Calculated properties

crystal; symmetry; theory; remark; formation energy [eV/atom]
Rb4Sr4AsPBi2; I4mm, #107; HSE06 hybrid DFT; -; -0.79
Ga6AuLa; P4/mmm, #123; DFT (PBEsol); -; -0.46
AuRbSe2O8; P-1, #2; DFT (PBEsol); -; -0.76
HgLi2SiS3Te; Cm, #8; r2SCAN meta-GGA; -; -0.87
SnLiAs; R-3m, #166; LAK; -; -0.33
PtCrS2; R-3m, #166; HSE06 hybrid DFT; doubtful: it relaxed to a cell whose proportions differ from the given one's by over 8%; -0.60
Sn2Ru2LaCa; P4mm, #99; mBEEF; -; -0.55
GaMg3N; Pm-3m, #221; DFT-LDA; -; -0.52
GaAlSc6Si4; C2/m, #12; optB86b-vdW; doubtful: it includes the strain energy of another functional's geometry; -0.72
Al2CO; I-42d, #122; HSE06 hybrid DFT; -; -1.33
IrTaGe; P-6m2, #187; rSCAN; -; -0.53
AlFe6Ge; P4/mmm, #123; DFT (PBEsol); -; -0.16
AlGa2ZnCa; I-4m2, #119; r2SCAN meta-GGA; -; -0.44
Ga2InP2Sb; Cm, #8; r2SCAN meta-GGA; -; -0.27
Cs2KAlCl6; Fm-3m; DFT-LDA; -; -2.08
CuLaSe2; R-3m, #166; DFT-LDA; -; -1.04